Calculated properties

AlCV₂ (No. 194), Ga diffusing by the vacancy mechanism, replacing aluminum, with an aluminum-site vacancy as its partner by optB86b-vdW on r2SCAN geometries (remark: the same calculation in r2SCAN missed its lab check) => activation energy of diffusion at a fixed vacancy concentration 0.68 eV
an As vacancy near the interface of pseudomorphic In0.5Al0.5As on In0.5Ga0.5As(001), 6.6 Å into the In0.5Ga0.5As from interface 1, at a site bonded to 2 Ga + 2 In by hybrid DFT (HSE06) (remark: one site in one model) => net spin moment (charge state +2) 1 μB, shortest distance across the vacancy, In-In (charge state +2) 3.88 Å, largest Hirshfeld spin of one atom, on In (charge state +2) 0.24 μB
clean W(110), band of the twist of CH2 bonded to C and Ru (mixed with the rock of CH2 bonded to C and Ru; 2 modes per cell) at the reacting site after the step Ru(dmbd)(CO)3 → Ru(dmbd)(CO)2* + CO* (dmbd = 2,3-dimethylbutadiene), cell covering 1.1 square nanometres by r2SCAN+rVV10 (remark: the product may have lower forms) => share of the named motion in the band 60 %
α-cristobalite SiO₂(101) surface with 4.9 single silanol groups per nm², N atom (in C7H14HfN3; bonded to 2 H, N and Hf) of the adsorbed product of the step O-Hf(C5H5)(NMe2)2* + N2H4 → O-Hf(C5H5)(NMe2)(NHNH2)* + HNMe2 (earlier: HfCp(NMe2)3 binds at O-H and loses NMe2 as HNMe2), adsorbed at a surface density of 0.61 × 10¹⁴ per cm² by HSE06 ΔSCF on r2SCAN+rVV10 geometries (remark: its lab check passed, but had no case like this; the product may have lower forms) => core-level N 1s binding energy (from the vacuum level of the adsorbate-free surface, calibrated to one measured line) 406.80 eV
sapphire (Al₂O₃), Mg incorporated on the Al sublattice next to Hf incorporated on the Al sublattice, charge -1, spin 1/2, about C3 symmetry, nucleus: Al with 6 O at 1.85 to 1.98 Å, 5.07 Å from the atom with the most spin, mean of 3 alike by hybrid DFT (HSE06) => quadrupole coupling eQVzz/h of ²⁷Al 2.44 MHz, field-gradient asymmetry η 0.12, net spin on the atom (in its Voronoi cell) 0.001 electrons
hydroxylated rutile SnO₂ (110) surface with terminal and bridging OH densities of 4.7 and 4.7 nm⁻² respectively, reaction O-Sn(tBu)(NMe2)2* + H2O → O-Sn(tBu)(NMe2)(OH)* + HNMe2 (co-reactant's ligand exchange; following O-H* + Sn(tBu)(NMe2)3 → O-Sn(tBu)(NMe2)2* + HNMe2; the grafted Sn is bonded to one O of the surface), cell cross-section 1.29 nm² parallel to the surface by r2SCAN+rVV10 (remark: this method missed its lab check on barriers; a lower path may exist; sensitive to the slab's thickness) => activation barrier (from the adsorbed state) 0.54 eV, transition-state energy (relative to the separated reactants) -0.18 eV
beta-Ga₂O₃ (No. 12), vacancy on the Ga sublattice next to S incorporated on the O sublattice, CN(Ga site) = 4 O at 1.84 Å on average, CN(O site) = 3 Ga at 1.87 Å on average, total moment 0 μ_B in the +3 charge state and 1 μ_B in the +2 charge state by hybrid DFT (HSE06) (remark: it has rearranged away from the named sites; the same atoms are lower as another defect; one charge is never the lowest (negative U); the host also self-traps holes; such energies were too low in their lab check) => vertical emission energy if radiative (hole capture at charge +2) 1.74 eV
Rh (No. 225), Y diffusing by the vacancy mechanism, replacing rhodium, with a rhodium-site vacancy as its partner by RPBE on r2SCAN geometries (remark: not checked against measurements) => migration barrier (in all three dimensions) 1.65 eV, top of the highest hop in which the guest moves (above the lowest guest-vacancy pair) 0.39 eV, solute-vacancy binding energy (positive if they attract) 0.50 eV